First-principles data

According to scalar-relativistic r2SCAN, the zinc–xenon neutral-atom pair in isolation (lowest electronic state found, classical scattering, repulsive part of the potential, Xe projectile on a stationary Zn target, lab-frame energy) (remark: not checked against measurements) has a Sn at 301 eV of 620 eV Å², a Sn at 902 eV of 1160 eV Å², a Sn at 3008 eV of 2180 eV Å² and a Sn at 9024 eV of 3430 eV Å².
At the scalar-relativistic r2SCAN level, an isolated pair of neutral Pd and W atoms (lowest electronic state found, classical scattering by the repulsive part of the potential, W striking Pd at rest, by laboratory energy) (remark: not checked against measurements) shows a Sn at 273 eV of 620 eV Å², a Sn at 818 eV of 1250 eV Å², a Sn at 2727 eV of 2500 eV Å² and a Sn at 8182 eV of 4250 eV Å².
At the scalar-relativistic r2SCAN level, the manganese–ruthenium neutral-atom pair in isolation (lowest electronic state found, classical scattering, repulsive part of the potential, Mn projectile on a stationary Ru target, lab-frame energy) (remark: not checked against measurements) shows a Sn at 154 eV of 252 eV Å², a Sn at 463 eV of 496 eV Å², a Sn at 1544 eV of 955 eV Å² and a Sn at 4631 eV of 1520 eV Å².
According to scalar-relativistic r2SCAN, the fluorine–lanthanum neutral-atom pair in isolation (lowest electronic state found, classical scattering, repulsive part of the potential, F projectile on a stationary La target, lab-frame energy) (remark: not checked against measurements; the basis may hold a barely bound electron too tightly) has a Sn at 3410 eV of 335 eV Å².